Simulation summary

When Sr2Ir4GaSi3 in P-4m2 is calculated with DFT-r2SCAN, the quadrupole coupling size (Ga) is 7.17 MHz and the highest NQR line (Ga) is 3.59 MHz.